When orthorhombic ReRhSi<sub>3</sub> (space group Pbcn) is calculated with DFT (PBEsol), the density is 8.86 g/cm³ and the energy above competing phases is 30 meV/atom.
When G-La2Si2O7 (space group P21/c) is calculated with DFT (r2SCAN), the density is 4.69 g/cm³, the energy above competing phases is 5 meV/atom and the cohesive energy is 6.86 eV/atom. Experimentally, it has a density of 4.85 g/cm³ (monoclinic).